Task: estimate the DFT (r2SCAN) result for HoScHg (space group Pnma) (remark: 4f moments left out).
Answer: magnetic moment 0.00 μB per atom

Task: estimate the r2SCAN+U result for Na14Cu7Ti5Sn2O28 (space group P-1) (remark: the magnetic order is undecided).
Answer: magnetic moment 0.12 μB per atom

Q: What does hybrid DFT (HSE06) give for β-cristobalite SiO2 (space group I-42d)?
A: The magnetic moment is 0.00 μB per atom.

Q: What does DFT (r2SCAN) give for KNb(BO3)2 (space group R-3)?
A: The magnetic moment is 0.00 μB per atom.

Q: What does DFT (r2SCAN) give for NaCa3Nb4O12 (space group Pm)?
A: The magnetic moment is 0.00 μB per atom.

Task: estimate the hybrid DFT (HSE06) result for LaBiO4 (space group C2/c).
Answer: magnetic moment 0.00 μB per atom

Task: estimate the DFT (r2SCAN) result for K2YHf2O2N3 (space group R-3m).
Answer: magnetic moment 0.00 μB per atom

Task: estimate the DFT (r2SCAN) result for MoTc6C (space group P3m1).
Answer: magnetic moment 0.00 μB per atom